{"formula": "GdScIr₄", "sg": "F4̄3m", "xc": "PET-OMat-S (machine-learned potential)", "formation enthalpy [eV/atom]": -0.8}
{"formula": "CrNbC₂", "sg": "R3̄m", "xc": "r2SCAN", "remark": "doubtful: it includes the strain energy of another functional's geometry", "formation enthalpy [eV/atom]": -0.3}